Ba2InGaO5 [Imma, no. 74], hydrogen interstitial defect, in the growth that favours it most; r2SCAN with HSE06 band edges; defect formation energy at the valence band maximum (q = +1): -0.96 eV; defect formation energy at the valence band maximum (q = -1): 3.68 eV
kesterite copper zinc tin selenide [I-4, no. 82], copper vacancy, site 2a at 0 0 0; r2SCAN with HSE06 band edges; (-/0) charge transition level above the VBM: 0.03 eV; (-/0) charge transition level below the CBM: 0.75 eV
monoclinic Dy2O3 [C2/m], (20-1) surface, ending in O over O and 2 Dy; r2SCAN meta-GGA; surface energy: 0.96 J m⁻²
Ba4RhO [P2/m]; r2SCAN+rVV10; net magnetisation M of the isolated layer: 1.01 μB per formula unit; vertical distance between the top and bottom atoms of a layer: 3.21 Å; interlayer spacing in the crystal: 7.38 Å; shortest interlayer contact: 4.70 Å